crystal & case & method & breaking Ru-C bond distance at the TS [Å] & absolute value of the transition-state imaginary frequency, frozen slab [1/cm] & total net Bader charge of the adsorbed species in the TS geometry [e] & ZPE correction to the forward barrier [eV] \\
\hline
the reaction Ru(hfac)2(CO)2* → Ru(hfac)2(CO)* + CO* on Ru(0001) precovered with 3.8 NH per nm² & 1.59 nm² cell, hfac: hexafluoroacetylacetonate & rev-vdW-DF2 & 2.41 & 54 & -1.72 & 0.00 \\